crystal	symmetry	system	method	remark	result
GaMe3 adsorbed on bare WC(0001), ending in W	-	coverage 1.14 per nm², reacted: split into GaC2H4 (on W), CH3 (on W) and 2 × H (on W), 1 Ga-C and 2 C-H bonds opened	r2SCAN+rVV10	this method missed its lab check; other products may be lower	reactive adsorption energy from the gas (negative if exothermic) -4.36 eV
zinc blende ZnSe	F-43m, #216	beryllium substituting for zinc, with the pure elements as reservoirs	rev-vdW-DF2 with HSE06 band edges	not checked against measurements	defect formation energy at mid-gap -0.19 eV; most stable charge state with the Fermi level at midgap 0.00 e
bare Ru(0001)	-	ordered monolayer of the phosphonic acid C6H2F5O3P (R-PO(OH)2 → RPO3H* + ½ H2, R = pentafluorophenyl), 3.17 molecules per nm², 2 per cell	BEEF-vdW on rev-vdW-DF2 geometries	this kind of calculation missed its lab check; such changes were mostly too negative	ΔΦ -0.58 eV
HfO<sub>2</sub> (amorphous, initially bare) after HF adsorption to a surface coverage of 15.1 per square nanometer	-	removal of one surface atom as H2O(g), 1.20 nm² cell	rev-vdW-DF2//r2SCAN+rVV10	not checked against measurements; a rebuilt layer, which a real surface needn't reach; an upper bound; one patch of a glass that a learned potential made	ΔE<sub>removal</sub> at the most favorable site found, with any ligands drawn from the surface 0.93 eV
ZrSiO4	I41/amd	vacancy of Zr, net spin 2 μB at charge +2 and 1 μB at charge +1	HISS	such values missed their lab check	vertical emission energy for recombination of a conduction band electron with the defect in charge state +2 4.43 eV; vertical optical ionization energy, hole to the valence band, initial charge state +2 2.99 eV
OH/H-terminated Ge(100)-(2×1) (one of each per dimer, all OH on the same side of the dimer row)	-	Si atom (in SiH2; bonded to 2 H, and to O and Ge of the surface) of reacted Si2H6 (split into H3OSi (with OH from the slab, on Ge) and H4Si (with no bond to the surface)), coverage 0.78 per nm²	HSE06 ΔSCF on r2SCAN+rVV10 geometries	its lab check passed, but had no case like this; other products may be lower	Si 2p3/2 core-level binding energy (CLBE, from the surface's pre-adsorption vacuum level, aligned to one measured peak) 105.67 eV
OH-terminated α-cristobalite SiO<sub>2</sub>(101) with 4.9 OH nm⁻² as single silanols	-	reaction Zn-O-H* + ZnEt2 → Zn-O-ZnEt* + C2H6 (next cycle's ligand exchange; following O-H* + ZnMe2 → O-ZnMe* + CH4 and then O-ZnMe* + H2O → O-Zn(OH)* + CH4; the grafted Zn is bonded to one O and one OH of the surface), 1.63 nm² cell	HSE06-D3(BJ)//r2SCAN+rVV10	r2SCAN+rVV10 missed its lab check on barriers; a barrierless path may exist; the reference surface relaxed to a lower form	activation energy E<sub>a</sub> measured from the adsorbed state 1.20 eV; transition-state energy relative to the separated reactants 0.50 eV; reverse barrier from the adsorbed products 1.59 eV; overall activation energy (maximum energy increase from any state to any later state, including desorption) 1.20 eV
bare Mo(110)	-	band of the rock of CH2 bonded to two Mo and O (mixed with the twist of CH2 bonded to two Mo and O; one mode per cell) at the reacting site after the step OMe* → H2C=O* + H* (earlier: OMe is adsorbed alone), 1.1 nm² cell	rev-vdW-DF2	such values missed their lab check in r2SCAN+rVV10; the product may have lower forms	harmonic frequency ω 532 cm⁻¹
hydroxylated monoclinic ZrO2(001), with 7.5 bridging OH per nm²	-	band of the bend of OH bonded to two Zr (the highest in wavenumber of 3 such; 2 modes per cell) at the reacting site before the step O-H* + HfCl4 → O-HfCl3* + HCl, 1.1 nm² cell	rev-vdW-DF2	such values missed their lab check in r2SCAN+rVV10	intensity-weighted centroid of the harmonic frequencies 1014 cm⁻¹
(001)-oriented polar orthorhombic Hf<sub>0.5</sub>Zr<sub>0.5</sub>O<sub>2</sub> (space group Pca2_1) between short-circuited (0001)-oriented rhenium electrodes	-	8 cation planes thick, ordered alloy, hcp Re strained to fit the film, abrupt single-domain model, polarization counted from cubic fluorite	PBEsol on r2SCAN+rVV10 geometries	the same calculation in r2SCAN+rVV10 missed its lab check; the electrode is strained by up to 5.5%; includes any change in the interface's bonding	Δφ<sub>Bn</sub> on switching P from pointing toward the electrode to pointing away from it -0.87 eV
an O vacancy holding one H in amorphous In-Si oxide (In:Si = 5:1)	-	mean over sites	HISS + transition-state theory with r2SCAN prefactors	a learned potential made the glass; not checked against measurements; in r2SCAN it would probably ionise first at some sites	log10 rate constant (s⁻¹) at 100 °C for M–H → M′–H transfer over the lowest barrier, q = +1 -6.2; log10 rate constant (s⁻¹) at 250 °C for M–H → M′–H transfer over the lowest barrier, q = +1 -0.6; log10 rate constant (s⁻¹) at 400 °C for M–H → M′–H transfer over the lowest barrier, q = +1 2.5
α-Al<sub>2</sub>O<sub>3</sub>	-	germanium–magnesium defect pair (Ge<sub>Al</sub>–Mg<sub>Al</sub>), charge +1, spin 1/2, about C1 symmetry, nucleus: Mg with 6 O at 1.93 to 2.11 Å, part of the defect, 2.01 Å from the atom with the most spin	DFT-HSE06	HSE06, which gave the structure, may spread the hole too far; the isotropic part lacks core polarization	principal value of A(²⁵Mg) with the lowest magnitude 0.99 MHz; ²⁵Mg principal hyperfine coupling constant of intermediate magnitude 2.53 MHz; largest-magnitude principal value of the ²⁵Mg hyperfine tensor 2.54 MHz
a-In-Zn-O (cation ratio In:Zn = 1:2)	-	O atom (neighbours Zn at 1.97 Å (which has 4 O), Zn at 1.97 Å (5 O), In at 2.16 Å (5 O), In at 2.21 Å (5 O); 3.61 Å from the defect) at an O vacancy (charge +2; the missing O was bonded to 2 In and 2 Zn; nearest metals Zn at 2.1 Å, Zn at 2.3 Å, In at 2.4 Å, In at 2.4 Å and Zn at 2.8 Å)	DFT-r2SCAN	such values missed their lab check; a learned potential made the glass; includes a lasting rearrangement of the glass	electric quadrupole coupling constant C_Q of the O-17 nucleus 1.87 MHz; electric field gradient asymmetry parameter 0.64
aqueous [Zr(C6H6NO6)(OH)(H2O)3]	-	dodecahedral, singlet, ligand bound by 1 amine N and 3 carboxyl O; ligand, in any protonation state: nitrilotriacetate	B3LYP-D4/C-PCM with no outer waters	-	highest harmonic vibrational frequency 3846 cm⁻¹
polar orthorhombic (Pca21) ZrO2 with Y on 3.12% of the cation sites and H on 1.56% of the anion sites	-	stress-free, one quasi-random Zr31YO63H cell, uniform polarization reversal through the tetragonal structure	r2SCAN+rVV10	not checked against measurements	switching barrier E<sub>b</sub> 40.0 meV per formula unit; energy of the polarization-reversed state with respect to the starting state, for a fixed dopant arrangement 6.6 meV per formula unit; spontaneous polarization P<sub>s</sub> (half the switched charge along c) 51.4 μC cm⁻²
Re substituted at the Ti position in non-crystalline TiSi	-	mean over sites	PBEsol on r2SCAN geometries	not checked against measurements; a learned potential made the glass	E<sub>sub</sub> with μ_Re and μ_Ti set to the bulk elements 0.96 eV